First-principles data

## La₂Y₂Ge₂O (space group I4/mmm)
SevenNet-0 (machine-learned potential) results
average volume per atom: 24.7 Å3/atom

## ThPt₂ (space group I4/mmm), (001)-oriented surface, film thickness 21.5 Å
DFT (r2SCAN) results
workfunction: 3.57 eV